First-principles data

When TiHg (P4/mmm) is calculated with PBE, the bulk modulus is 104 GPa.